Computed values

Zr8O15 (Pmm2) | r2SCAN meta-GGA | average volume per atom: 12 Å3/atom